HfTiZr2Co2Si4 (space group C222, orthorhombic); PBEsol+SOC; density of states within about 0.4 eV of the Fermi level: 0.835 states/eV per atom; largest spin moment on one atom: 0.744 μB; largest orbital moment on one atom, in size: 0.028 μB
NbPd14Au (space group P4/mmm, tetragonal), neutral vacant palladium site (Va_Pd) (site 2 of 5), 32-site supercell; r2SCAN+SOC; density of states within about 0.4 eV of the Fermi level: 1.038 states/eV per atom
Pd7GaAs2Te2 (space group I4/mmm, tetragonal), substitutional selenium impurity at the tellurium site (Se_Te), substituted fraction x = 1/4; AM05; density of states within about 0.4 eV of the Fermi level: 0.336 states/eV per atom
ZrTa3C4 (space group Pmmm, orthorhombic), substitutional titanium impurity at the zirconium site (Ti_Zr), substituted fraction x = 1/4; HSE06; density of states within about 0.4 eV of the Fermi level: 0.283 states/eV per atom